## AuBiMo2O6 (space group Pmm2)
PBEsol results
energy of formation: -1.37 eV per atom

## MnFe2Ni3 (space group C2/m), uniaxial strain ∥ [100]: -3%
MEAM (force field) results
energy relative to the unstrained cell: 6.419 meV/atom
uniaxial stress, positive in tension: -5.838 GPa